vdW-DF-C09 predicts that AuCuO₄ (#38) has an average volume per atom of 10.5 Å3/atom. DFT-LDA predicts that Ti₃TaCo₁₂ (#166) (-1.2% (0001) biaxial strain) has an average volume per atom of 10.6 Å3/atom. SevenNet-l3i5 (machine-learned potential) predicts that K2NaCl3 (P-3m1) (-2.4% biaxial strain in the (0001) plane) has an average volume per atom of 28.2 Å3/atom. DFT (r2SCAN) gives Hf₂ZrCN (#160) (-1.5% (0001) biaxial strain) an average volume per atom of 14.4 Å3/atom.